[DFT-PBEsol] LaLuNSeF (C2/m): shear modulus (Hill average) = 30.96 GPa, Young's modulus (Hill average) = 80.14 GPa, highest zone-centre vibration of the computed cell = 552.3 cm⁻¹, Poisson's ratio (Hill average) = 0.294, longitudinal speed of sound in a polycrystal = 3.866 km/s, transverse speed of sound in a polycrystal = 2.087 km/s
[PET-MAD-S 1.6 (machine-learned potential)] Au₂ZnSnSe₃S (Cm): volume = 25.0 Å³ per atom
[r²SCAN+D3(BJ)] Be2Al2Si2P5N (P1): long-wavelength refractive index (mean over directions) = 2.922
[r²SCAN+rVV10] SrCaZrPbO₆ (R3), +0.8% uniaxial strain parallel to [11̄00]: volume = 13.9 Å³ per atom
[DFT-PBEsol] Ba₂RuSnO₆ (P4/mmm): volume = 13.3 Å³ per atom
[GFN1-xTB (tight binding)] GaAl₅PAs₅ (P3m1), +2.4% equibiaxial strain in (0001): volume = 22.7 Å³ per atom
[SevenNet-l3i5+D3(BJ) (machine-learned potential)] AgRhF₄ (Cmmm) (remark: without LO-TO splitting): highest zone-center phonon = 500 cm⁻¹
[PET-OMat-S (machine-learned potential)] Mo₃Rh (P6₃/mmc) (remark: doubtful: the cell is unstable against strain in DFT): elastic constant C11 = -2109 GPa, elastic constant C12 = 2599 GPa, elastic constant C13 = 178.9 GPa, elastic constant C33 = 340.7 GPa, elastic constant C44 = 12.53 GPa
[DFT (r2SCAN)] Zr3TiBi2As2 (P3m1): density = 8.272 g/cm³, mean distance to the nearest neighbour = 2.726 Å, lattice constant a = 3.922 Å, lattice constant c = 13.40 Å, mean distance from the As site to its 6 nearest neighbours = 2.654 Å
[hybrid DFT (HSE06)] LaMn2Ge2N (Cmmm), +2% biaxial strain in the (001) plane: magnetic moment = 0.00 μB per atom
[DFT-PBEsol] Al₆PAs₅ (P4̄m2): computed band gap = 1.26 eV
[DFT-PBEsol] HfCu (Cmme): volume = 16.3 Å³ per atom
[DFT-PBEsol] Sc₃Rb₂CuO₆ (C2/m) (remark: doubtful: it relaxed to a cell whose proportions differ from the given one's by over 8%): onset of strong absorption (10 per μm) = 3.686 eV, reflectance at 589 nm = 15.49 %, refractive index at 589 nm = 2.298, extinction coefficient at 589 nm = 0.000, refractive index at 193 nm = 1.976, extinction coefficient at 193 nm = 1.161
[DFT (LDA)] Ag₂BiAsO₆ (C2): volume = 13.2 Å³ per atom
[Tersoff (force field)] Si5Ge3 (P1): highest zone-centre vibration of the computed cell = 508.5 cm⁻¹, energy of mixing from Si and Ge in the Ia-3 structure = 8.015 meV/atom
[DFT-PBEsol] SrPd₂In (P6₃/mmc), +1% uniaxial strain parallel to [112̄0]: lowest optical phonon at the zone centre (negative if imaginary) = 37.90 cm⁻¹